Simulation summary

Calculations on gaseous Mg(NMe2)(OH)⁺ (doublet, cation of: (dimethylamido)(hydroxo)magnesium) with ωB97X-D3(BJ) (remark: a structure keeps a stray imaginary mode) yield a zero-point energy of 2.526 eV.
Calculations on the gas-phase reaction Si(NMe2)3(OEt) → Si(NMe2)3 + OEt with a collision-limit estimate on ωB97M(2)//PBE0-D3(BJ) (remark: not checked against measurements) yield a log10 of an upper bound on the high-pressure rate constant in s⁻¹ (200 °C) of -35.1, a log10 of an upper bound on the high-pressure rate constant in s⁻¹ (300 °C) of -25.3 and a log10 of an upper bound on the high-pressure rate constant in s⁻¹ (400 °C) of -18.4.
With r²SCAN+rVV10, we obtain for the band of the free N-H stretch of weakly hydrogen-bonded NH2 bonded to Al and N (one mode per cell) at the reacting site after the step N2H4(g) → N2H3* + H* (at two bonded surface atoms (bare Al and bare N)) on clean AlN(10-10) (cell area 1.2 nm²) (remark: the product may have lower forms) a harmonic wavenumber of 3436 cm-1 and a harmonic wavenumber with D in place of H of 2523 cm-1.
Calculations on the hydrogen–boron complex (H_i–B_Si) in beta-silicon nitride (P6_3/m) (total magnetization (μB): 1 for q = -1, 0 for q = -2, metastable minimum for q = -2) with DFT-HSE06 (remark: one charge is never the lowest (negative U); it has rearranged away from the named sites; the pair isn't bound at some charges; one vibration describes it poorly; such barriers missed their lab check, and real ones can be far lower) yield a classical capture barrier from the configuration-coordinate curves (electron capture at charge -1) of 0.46 eV, a Marcus capture barrier (electron capture at charge -1) of 0.06 eV and a Marcus capture barrier (hole capture at charge -2) of 0.23 eV.